AlB2-type MgB2 in P6/mmm, -1.6% biaxial strain in the (11-20) plane
functional: PBEsol
strain along the (11-20) plane normal: 0.327 %

yuanjiangite (AuSn), +3% biaxial strain in the (11-20) plane
functional: PBEsol
strain along the (11-20) plane normal: -4.104 %